r2SCAN meta-GGA predicts that SrZnSnSe4 [Ama2] has a net magnetic moment μ of 0.00 μ_B/atom.